Simulation summary

When Ag interstitial migration in hexagonal ZrB2 [P6/mmm] is calculated with RPBE on r2SCAN geometries (remark: not checked against measurements), the energy of the true interstitial above the lowest form, where it takes a host atom's site is 3.66 eV.
When O vacancy with 2 added H atoms near the monoclinic HfO2(001)/amorphous SiO2 interface (5.9 Å into the monoclinic HfO2 from interface 1) is calculated with hybrid DFT (HSE06) (remark: one site in one model; its depth differs with its charge), the net spin moment (charge state -4) is 0.00 μB.
We ran r2SCAN+rVV10 on a gain peak (mostly the bend of OH bonded to Si) in the infrared difference spectrum (after less before, reacting groups only, field normal to the surface, 20 cm-1 line width) of the step O-HfI3* + NH3 → O-HfI2(NH2)* + HI (earlier: HfI4 binds at O-H and loses I as HI) on α-cristobalite SiO2(101) with a single-silanol density of 4.9 nm⁻² (1.6 nm² cell) (remark: not checked against measurements; the product may have lower forms) and found that its infrared intensity gained (per cell, as that of one line of the same height) is 14 km/mol.
We ran DFT (r2SCAN) on an O atom (bonded to 1 In, 2 Ga and 1 Zn; 2.59 Å from the defect) at an O vacancy holding one H (charge -1; as H on metal; the missing O was bonded to 2 Ga and 1 Zn; nearest metals Ga at 1.5 Å, Ga at 1.5 Å, Zn at 2.0 Å, Zn at 3.8 Å and In at 3.8 Å) in amorphous InGaZnO4 (remark: such values missed their lab check; a learned potential made the glass; metals trap two of the electrons, and in HSE06 such forms are almost never as stable as charge +1) and found that its quadrupole coupling C_Q of ¹⁷O is 3.87 MHz and its field-gradient asymmetry η is 0.89.
When Ge–Si bond scission in GeH3-SiH3, a molecular model of SiGe, via acidic hydrolysis with H3O⁺ in water (3 further explicit waters, etchant at 1 mol/L, direct path with no adduct) is calculated with LC-ωPBE-D3(BJ)/SMD//B3LYP-D4 (remark: this method missed its lab check; the change with temperature is unreliable; ωB97M-V's barriers for Ge and SiGe are far above those from measured etch rates), the log10 of the Eyring rate per bond in s⁻¹ (80 °C, 1 mol/L of etchant) is -19.5 and the log10 of the Eyring rate per bond in s⁻¹ (160 °C, 1 mol/L of etchant) is -15.0.
We ran r2SCAN on r2SCAN+rVV10 geometries on a Cl atom (in BCl2; bonded to B; accepting 2 H bonds from N; one of 2 alike) of the adsorbed product of the step N-H* + BCl3 → N-BCl2* + HCl on NH/TiN(111) (1 ML, bulk-continuation N sites) (coverage 1.08 per nm²) (remark: an idealized termination; the product may have lower forms) and found that its Bader charge of Cl (ground state) is -0.72 e.
When the (Ca_{Ga} + Mg_{Ga}) complex in monoclinic Ga2O3 (in its lowest form at each charge) is calculated with hybrid DFT (HSE06) (remark: the pair may not be bound; the supercell may bias an open shell's anisotropy; not checked against measurements), the transition level above the valence band top at a hydrostatic volume change of -1.5% (-1/-2) is 1.147 eV, the transition level above the valence band top at a hydrostatic volume change of +1.5% (-1/-2) is 1.158 eV, the transition level above the valence band top at -2% biaxial strain in the (001) plane (-1/-2) is 1.158 eV, the transition level above the valence band top at -1% strain under uniaxial stress along [100] (-1/-2) is 1.154 eV and the transition level above the valence band top at +1% strain under uniaxial stress along [100] (-1/-2) is 1.148 eV.
We ran r2SCAN+rVV10 on the reaction La-O + NH3 → La-NH2 + H-O of one molecule with one La-O bond in a-La2Si2O7 (at one 2.36 Å bond picked for a low transition state, with the attacked La bonded to 7 O, and the leaving O to 3 La at angles of 109° and 110° to the bond) (remark: a learned potential made the glass; other bonds change too) and found that its zero-point correction to the energy of the molecule beside the bond before it reacts (relative to the free gas and the empty glass) is 0.13 eV.
When the etch reaction GeO2(s) + 4 HCOOH(g) → Ge(HCOO)4(g) + 2 H2O(g) of bulk GeO2 [P42/mnm] is calculated with HSE06-D3(BJ)//r2SCAN+rVV10 (remark: only r2SCAN+rVV10 has a lab check's verdict), the overall reaction energy per atom removed is 1.19 eV.
We ran r2SCAN+rVV10 on a surface C atom (bonded to 3 C, and to O of the adsorbate; 0.1 Å above the adsorbate-free surface's top heavy atom) beside intact adsorbed acetylacetone (enol) on clean diamond C(100)(2×1), symmetric-dimer reconstruction (coverage 0.99 per nm²) (remark: at best metastable, as a reacted form is lower) and found that its shortest bond length C-C is 1.51 Å, its longest bond length C-C is 1.65 Å and its bond length C-O (to the adsorbate) is 1.43 Å.
We ran DFT (r2SCAN) on AlN (P63mc) with Ga on 2.78% of the Al sites (1.3×10²¹ cm⁻³) (periodic array of neutral dopants, at the undoped r2SCAN lattice, site symmetry 3m) (remark: not checked against measurements) and found that its mean nearest-neighbor distance of Ga is 1.945 Å, its shortest nearest-neighbor distance of Ga is 1.941 Å, its longest nearest-neighbor distance of Ga is 1.956 Å, its displacement of Ga from the lattice site is 0.01 Å and its mean nearest-neighbor distance of the replaced atom in the undoped host is 1.891 Å.
We ran r2SCAN on HSE06 geometries on the (Zn_{Al} + V_{Al}) complex in sapphire (Al2O3) (charge -2, spin 1, about C1 symmetry, nucleus: Al with 6 O at 1.83 to 1.96 Å, 4.66 Å from the atom with the most spin) and found that its quadrupole coupling eQVzz/h of ²⁷Al is -2.43 MHz and its net spin on the atom (in its Voronoi cell) is -0.004 electrons.
We ran ωB97M-V//ωB97X-D3(BJ) on the gas-phase protolysis TaH3(CH3O)2 + H2 → TaH4(CH3O) + CH3OH (remark: this method missed its lab check on transition metals' reaction enthalpies) and found that its reaction enthalpy at 298 K is 200.0 kJ/mol, its Gibbs energy of reaction at 100 °C and 1 bar is 183.5 kJ/mol, its Gibbs energy of reaction at 200 °C and 1 bar is 178.4 kJ/mol, its Gibbs energy of reaction at 300 °C and 1 bar is 173.3 kJ/mol and its Gibbs energy of reaction at 400 °C and 1 bar is 168.3 kJ/mol.
When the (In_{Hf} + Nb_{Hf}) complex in monoclinic HfO2 (charge -1, spin 1/2, about C1 symmetry, nucleus: O with 1 Nb at 1.94 Å, 1 Hf at 2.10 Å and 1 In at 2.13 Å, 1.94 Å from the atom with the most spin) is calculated with r2SCAN on HSE06 geometries (remark: in a test radical the isotropic part was over 25% off the all-electron value), the isotropic ¹⁷O hyperfine coupling a is 1.36 MHz and the axial ¹⁷O hyperfine coupling b (A∥ = a + 2b) is -4.04 MHz.
We ran r2SCAN+rVV10//rev-vdW-DF2 on cyclo[C(CH2CH)CHCHCHCH]_ad + O_ad → cyclo[C(CH2C)CHCHCHCH]_ad + OH_ad on the (100) surface of Ir (remark: the same calculation in rev-vdW-DF2 missed its lab check; a lower minimum lies just before the saddle) and found that its activation barrier from the separately adsorbed reactants is 0.49 eV.
We ran PBEsol ΔSCF on r2SCAN+rVV10 geometries on an N atom (in C2H6N; bonded to 2 C, and to 2 Cu of the surface) of the adsorbed product of the step SiMe3(NMe2) → SiMe3* + NMe2* on Cu(110) (clean surface) (coverage 0.93 per nm²) (remark: not checked against measurements; the product may have lower forms) and found that its core-level N 1s binding-energy shift (relative to N bonded to 2 C and Si in gaseous SiMe3(NMe2), after adding the adsorbate-free surface's work function) is -1.42 eV.
We ran RPBE//r2SCAN+rVV10 on the reaction SbH* → Sb* + H* (decomposition of an adsorbed fragment; the group's H moves to a surface Si atom that is two bonds from its site) bridging the two atoms of one dimer (Si and Si) on otherwise clean Si0.5Ge0.5(001)-(2×1) strained to the Si lattice constant (−2.0%) (2.36 nm² cell) (remark: not checked against measurements; one random arrangement of the alloy) and found that its reaction energy is -0.19 eV and its reaction energy (to the product, at the best site found) is -0.14 eV.
When the (Sb_{Si} + Si_{i}) complex in diamond cubic Si (net spin 1 μB at charge +2 and 0 μB at charge +1) is calculated with hybrid DFT (HSE06) (remark: it has rearranged away from the named sites; the pair isn't bound at some charges; such values missed their lab check), the relaxation energy (charge +2, from the geometry of charge +1) is 0.21 eV, the Huang Rhys factor (charge +2, from the geometry of charge +1) is 11, the effective phonon energy (charge +2, along the +2/+1 configuration coordinate) is 19 meV, the relaxation energy (charge +1, from the geometry of charge +2) is 0.17 eV, the Huang Rhys factor (charge +1, from the geometry of charge +2) is 10 and the effective phonon energy (charge +1, along the +2/+1 configuration coordinate) is 17 meV.
When O vacancy with 2 added F atoms near the amorphous SiO2/amorphous InGaZnO4 interface (2.2 Å into the amorphous InGaZnO4 from interface 1) is calculated with hybrid DFT (HSE06) (remark: one site in one model; a lower structure may be missing; not checked against measurements), the binding energy (positive if bound) relative to 2 separate atoms of interstitial F 5.1 Å into the amorphous InGaZnO4 (Fermi level at the VBM of amorphous InGaZnO4) is 2.72 eV and the binding energy (positive if bound) relative to 2 separate atoms of interstitial F 5.1 Å into the amorphous InGaZnO4 (Fermi level at mid-gap of amorphous InGaZnO4) is 2.72 eV.
We ran r2SCAN+rVV10 on rev-vdW-DF2 geometries on an ordered monolayer of the phosphonic acid C12H24F3O3P (R-PO(OH)2 → RPO3H* + ½ H2, R = 12,12,12-trifluorododecyl) on unmodified aluminum (111) (4.15 molecules per nm², 2 per cell) (remark: not checked against measurements; a thicker slab binds a little more weakly) and found that its reaction energy per molecule (from the uncoated surface and the gas, negative if favourable) is -3.46 eV.
When a Ge vacancy with added 2 H near the interface of pseudomorphic Si0.5Ge0.5 on Si(001) (3.5 Å into the Si0.5Ge0.5 from interface 1) is calculated with DFT (r2SCAN) (remark: one site in one model; shallow levels aren't counted), the stable charge with the Fermi level at the VBM of Si0.5Ge0.5 is 0.00 e and the stable charge with the Fermi level at the CBM of Si0.5Ge0.5 is -1 e.
When Ni at the bcc Mo Σ17 (530)[001] symmetric tilt grain boundary (substituting on the most open Mo site, one solute atom per 0.87 nm²) is calculated with DFT (r2SCAN) (remark: this method missed its lab check), the segregation energy from a substitutional site in bulk Mo (negative if bound) is -0.35 eV.
We ran DFT (r2SCAN) on an α-In2Se3-type monolayer of AlGaS2Se (S-Al-Se-Ga-S from the bottom) (the polar form is the one with its fourfold metal below, in a form that is polar, but stacked as AbBaC, on its own relaxed lattice) (remark: not checked against measurements) and found that its energy relative to the polar form is -15.86 meV per 5-atom cell.
When an O atom (bonded to 1 In and 3 Zn; 3.00 Å from the defect) at an O vacancy holding one H (charge -1; as H on metal; the missing O was bonded to 2 In and 2 Zn; nearest metals In at 2.0 Å, Zn at 2.0 Å, In at 2.1 Å, Zn at 2.3 Å and Ga at 3.4 Å) in amorphous multicomponent oxide with In, Ga and Zn cations in a mole ratio of 2:1:2 is calculated with LAK on r2SCAN geometries (remark: such values missed their lab check; a learned potential made the glass; it may ionize in a larger cell; metals trap two of the electrons, and in HSE06 such forms are almost never as stable as charge +1), the quadrupole coupling C_Q of ¹⁷O is 1.28 MHz.